Simulation summary

Q: What does mBEEF give for ordered Hf0.2Zr0.4Ti0.4O2 (R3m, No. 160) (15 GPa)?
A: The computed minimum vertical band gap is 2.400 eV.

Q: What does DFT (PBEsol) give for ScSiGeTaO8 (I-4m2, No. 119) (+0.8% equibiaxial strain in (001))?
A: The average electron effective mass is 1.92 mₑ.

Task: estimate the DFT (PBEsol) result for YSc4InN6 (P2/m, No. 10) (with the lattice vectors of YSc4GaN6).
Answer: reciprocal of the direction-averaged inverse hole effective mass 0.351 mₑ

Q: What does DFT (r2SCAN) give for FeAgO4 (I-4, No. 82)?
A: The mean density of states in a window of roughly ±0.2 eV centred on EF is 0.348 states/eV per atom and the maximum atom-resolved spin moment is 1.101 μ_B.

Q: What does MS-PBEl give for V2CrB6 (P6/mmm, No. 191)?
A: The computed energy band gap is 0.0 eV.

Q: What does DFT (PBEsol) give for ordered Cs0.5Rb0.5HCl2 (I422, No. 97) (1 GPa)?
A: The volume per atom is 26 Å^3/atom.

Task: estimate the BEEF-vdW result for TaRh2Al (P4/mmm, No. 123) (under uniaxial strain of -1% in the [110] direction).
Answer: mean density of states in a window of roughly ±0.2 eV centred on EF 0.527 states/eV per atom, mean Fermi velocity ⟨vF⟩ 5.696 10⁵ m/s, strain-induced change in total energy 1.035 meV per atom and longitudinal stress in uniaxial tension (+) or compression (−) -2.199 GPa

Q: What does MVS give for CsClF6 (R-3)?
A: The median optical transition energy is 8.172 eV.

Task: estimate the BEEF-vdW result for GeSnC (Fdd2, No. 43) (remark: doubtful: the cells may differ in a second way, such as a distortion that only some of them made, so their differences needn't come from the stated change).
Answer: mean density of states in a window of roughly ±0.4 eV centred on EF 0.320 states/eV per atom

Q: What does DFT (r2SCAN) give for BaNiCl6 (R-3m, No. 166) (2 GPa)?
A: The median optical transition energy is 1.599 eV.

Task: estimate the PET-OMat-S (machine-learned potential) result for ordered Mg0.5Zn0.5S0.75Te0.25 (R3m, No. 160) (remark: without LO-TO splitting).
Answer: maximum zone-center phonon frequency (no LO-TO splitting) 370 cm-1

Q: What does DFT (PBEsol) give for V2InO6 (C2/m, No. 12) (+1.5% equibiaxial strain in (001))?
A: The volume per atom is 12 Å^3/atom.

Q: What does DFT (r2SCAN) give for Ga2Al4Sb3As3 (P3m1, No. 156)?
A: The elastic stiffness coefficient c13 is 28.31 GPa, the elastic stiffness coefficient c33 is 139.5 GPa, the elastic stiffness coefficient c44 is 30.43 GPa, the Voigt-Reuss-Hill Poisson ratio ν_VRH is 0.252, the Vickers hardness (empirical model) is 5.695 GPa and the polycrystalline P-wave velocity is 5.043 km s⁻¹.

Task: estimate the DFT (PBEsol) result for ordered Cd0.5Hg0.5S0.5Se0.5 (I-4m2, No. 119).
Answer: volume per atom 27 Å^3/atom

Q: What does PET-OMAD-S+D3(BJ) (machine-learned potential) give for S (P21/c, No. 14) (ε_biax = +2% in the (010) plane, all other strains zero) (remark: doubtful: it relaxed to a cell whose proportions differ from the given one's by over 8%)?
A: The strain-induced change in total energy is 1.889 meV per atom and the average in-plane stress (tensile positive) is 0.664 GPa.

Q: What does HISS give for Ta6O (C2/m, No. 12)?
A: The volume per atom is 16 Å^3/atom.